{"formula": "Mg2PN3", "sg": "Cmc21, no. 36", "case": "Mn on the P site, 1 in 6", "xc": "SCAN", "net spin magnetic moment per cell [μ_B]": 2, "largest local spin magnetic moment μ_spin [μ_B]": 1.767}
{"formula": "TiPt2Zn2", "sg": "C2/m", "case": "(001) surface, 8.8 Å film", "xc": "r²SCAN", "E_vac − EF [eV]": 4.7}
{"formula": "Ti8Ge4AlSnPb2", "sg": "C2/m", "xc": "GGA-PBEsol", "remark": "doubtful: the cell and its end members may not have kept one structure", "mixing energy relative to Ti4Ge2SnPb and Ti4Ge2AlPb in the P2/m structure [meV/atom]": -0.830}
{"formula": "sodium silver titanium telluride NaAg3TiTe4", "sg": "P-43m, no. 215", "case": "Hg on the Ag site, 1 in 12", "xc": "PBEsol+DMFT", "maximum dynamically screened moment of a d shell in the paramagnetic state [μ_B]": 0.464, "largest instantaneous d-shell magnetic moment [μ_B]": 1.599}
{"formula": "Sn3Ge2Si7", "sg": "Cm, no. 8", "case": "Al on the Sn site (next to 3 Si and 1 Sn), 16.7% Al", "xc": "HSE12s", "density of electronic states g(E) within roughly 0.4 eV on either side of the Fermi level [states/eV per atom]": 0.087}
{"formula": "SnCdAg2S2Se2", "sg": "C2, no. 5", "case": "Br on the Se site, 1 in 8", "xc": "LAK", "calculated E_gap (HOMO-LUMO) [eV]": 0.000}
{"formula": "SrCaIrAuIn4", "sg": "P1", "xc": "DFT-LDA", "remark": "doubtful: it includes the strain energy of another functional's geometry", "mixing energy relative to Sr2IrAuIn4 and Ca2IrAuIn4 in the Amm2 structure [meV/atom]": 2.952}
{"formula": "samarium rhodium germanide SmRh2Ge2", "sg": "I4/mmm, no. 139", "case": "(100)-oriented surface, 4.1 Å film", "xc": "PET-OMat-S (machine-learned potential)", "surface energy σ [J m⁻²]": 1.4}
{"formula": "copper tin sulfide Cu2SnS3", "sg": "Cmc21, no. 36", "case": "(100)-oriented surface, 17.0 Å film", "xc": "r²SCAN", "surface energy σ [J m⁻²]": 0.3}
{"formula": "lanthanum gold sulfide LaAuS2", "sg": "C2/m, no. 12", "xc": "GGA-PBEsol", "wavenumber of the lowest-lying optical phonon at the Brillouin zone centre (negative if imaginary) [cm^-1]": 50.66}
{"formula": "Ba-Sr-Ag-Bi compound BaSrAgBi", "sg": "F-43m, no. 216", "xc": "GGA-PBEsol", "bulk modulus B [GPa]": 33}
{"formula": "Zn3S2Se (10-10)", "sg": "P31m, no. 157", "case": "5.8 Å film", "xc": "GGA-PBEsol", "ionization potential (IP) [eV]": 6.2}